cadmium(II) sulfide (CdS) (P6₃mc), Na substituting for Cd at the I2 intrinsic stacking fault on (0001), q = -1 by r2SCAN (remark: not checked against measurements) → dopant segregation energy at the site closest to the fault plane, taken from the side of the polar fault with the lower dopant energy, negative values meaning segregation is favored 0.042 eV, minimum segregation energy over sites near the planar fault, for the side of the polar fault on which the defect has the lower energy, negative if bound to the fault 0.010 eV